ordered In<sub>0.5</sub>Ga<sub>0.5</sub>Se (P-3m1), nanosheet, 1 layer; HSE06@PBE (remark: doubtful); E<sub>vac</sub> − E<sub>VBM</sub> 6.50 eV
ordered AlP<sub>0.5</sub>Sb<sub>0.5</sub>(11-20) slab (R3m), 18.5 Å film; PBE; E<sub>vac</sub> − E<sub>VBM</sub> 4.51 eV
Al2SbAs (P4mm), sheet, 1 layer; PBE+D3(BJ) (remark: doubtful); E<sub>vac</sub> − E<sub>VBM</sub> 4.59 eV
ordered Sc<sub>0.8</sub>In<sub>0.2</sub>N(110) slab (I4/mmm), 4.5 Å film; r2SCAN+D3(BJ)-ATM; E<sub>vac</sub> − E<sub>VBM</sub> 3.81 eV
Pb<sub>3</sub>S<sub>2</sub>Se(110) slab (I4/mmm), 9.0 Å film; PBEsol; E<sub>vac</sub> − E<sub>VBM</sub> 4.42 eV
2H-Si<sub>0.5</sub>Ge<sub>0.5</sub>(11-20) slab, 11.9 Å film, hydrogen-capped; MS2; E<sub>vac</sub> − E<sub>VBM</sub> 4.76 eV
platinum diselenide, nanosheet; HSE06; E<sub>vac</sub> − E<sub>VBM</sub> 6.15 eV
IGZO(11-20) slab (R3m), 8.2 Å film; LDA; E<sub>vac</sub> − E<sub>VBM</sub> 6.32 eV
ordered Ga<sub>0.5</sub>Al<sub>0.5</sub>P<sub>0.5</sub>Sb<sub>0.5</sub>(11-20) slab (R3m), 8.2 Å film; PBE; E<sub>vac</sub> − E<sub>VBM</sub> 4.87 eV
alpha-cadmium(II) sulfate(100) slab (Pmn2<sub>1</sub>), 6.5 Å film; r2SCANh+D4; E<sub>vac</sub> − E<sub>VBM</sub> 8.59 eV
ordered Si<sub>1.5</sub>Ge<sub>0.5</sub>CO<sub>2</sub> (C2), nanosheet, 1 layer; HSE06@PBE (remark: doubtful); E<sub>vac</sub> − E<sub>VBM</sub> 7.47 eV
MgZn2O3 (Imm2), (010) surface, 14.5 Å film; PBEsol; E<sub>vac</sub> − E<sub>VBM</sub> 6.19 eV
barium diselenide(010) slab (C2/c), 12.0 Å film; r2SCAN+D3(BJ); E<sub>vac</sub> − E<sub>VBM</sub> 4.14 eV
Si5C2Ge3 (Imm2), (100) surface, 3.5 Å film; LDA; E<sub>vac</sub> − E<sub>VBM</sub> 5.16 eV
stishovite (silicon dioxide) (P4<sub>2</sub>/mnm), (100)-oriented surface, 6.4 Å film; PBE; E<sub>vac</sub> − E<sub>VBM</sub> 8.73 eV [measured: SiO2 (amorphous): ionisation energy 9.4 eV]
Na<sub>2</sub>ZnSnO<sub>4</sub>(010) slab (C2/m), 4.7 Å film; PBEsol+D3; E<sub>vac</sub> − E<sub>VBM</sub> 3.86 eV
ordered Ga<sub>0.5</sub>Al<sub>0.5</sub>P(11-20) slab (R3m), 7.7 Å film; PBE; E<sub>vac</sub> − E<sub>VBM</sub> 5.59 eV
AlH3 (Pnnm), (010) surface, 7.3 Å film; revPBE+D3(BJ) (remark: doubtful: the cells may differ in a second way, such as a distortion that only some of them made, so their differences needn't come from the stated change); E<sub>vac</sub> − E<sub>VBM</sub> 6.96 eV
GeSi<sub>2</sub>(001) slab (C2/c), 6.5 Å film, hydrogen-capped; HSE06@PBE; E<sub>vac</sub> − E<sub>VBM</sub> 5.04 eV
rock salt lead(II) telluride(001) slab (Fm-3m), 9.6 Å film; PBEsol; E<sub>vac</sub> − E<sub>VBM</sub> 4.55 eV [measured: PbTe (Fm-3m): ionisation energy 4.9 eV (photoemission threshold)]
Pb2TeS (R-3m), (11-20) surface, 6.5 Å film; HSE06; E<sub>vac</sub> − E<sub>VBM</sub> 4.60 eV
ordered AlP<sub>0.5</sub>As<sub>0.5</sub>(11-20) slab (P3m1), 11.9 Å film; vdW-DF-C09; E<sub>vac</sub> − E<sub>VBM</sub> 5.42 eV
CdZrCSe (P3m1), (11-20) surface, 6.0 Å film; r2SCAN; E<sub>vac</sub> − E<sub>VBM</sub> 3.56 eV
ordered GaP<sub>0.2</sub>As<sub>0.4</sub>Sb<sub>0.4</sub>(11-20) slab (R3m), 4.1 Å film; LAK; E<sub>vac</sub> − E<sub>VBM</sub> 5.26 eV
ordered GaTe<sub>0.5</sub>Se<sub>0.5</sub> (P3m1), nanosheet, 2 layers; HSE06@PBE (remark: doubtful); E<sub>vac</sub> − E<sub>VBM</sub> 5.82 eV
ZrSiN<sub>2</sub>F<sub>2</sub>(010) slab (Fdd2), 9.8 Å film; PBEsol; E<sub>vac</sub> − E<sub>VBM</sub> 6.16 eV
lithium zinc germanate(010) slab (C2/m), 7.3 Å film; PBE+D3; E<sub>vac</sub> − E<sub>VBM</sub> 5.77 eV
ordered GeS<sub>0.5</sub>Te<sub>0.5</sub>(010) slab (Cm), 8.0 Å film; PBE0@PBE; E<sub>vac</sub> − E<sub>VBM</sub> 5.33 eV
ordered Mg<sub>0.5</sub>Cd<sub>0.5</sub>S(11-20) slab (P3m1), 6.1 Å film; r2SCAN+rVV10; E<sub>vac</sub> − E<sub>VBM</sub> 6.44 eV
Ruddlesden-Popper barium orthostannate(001) slab (I4/mmm), 6.6 Å film; PBEsol; E<sub>vac</sub> − E<sub>VBM</sub> 3.67 eV
β-indium monoselenide, nanosheet, 3 layers; PBE+D3(BJ); E<sub>vac</sub> − E<sub>VBM</sub> 5.52 eV
HgGeBr<sub>3</sub>Cl<sub>3</sub>, nanosheet; r2SCAN (remark: doubtful); E<sub>vac</sub> − E<sub>VBM</sub> 7.28 eV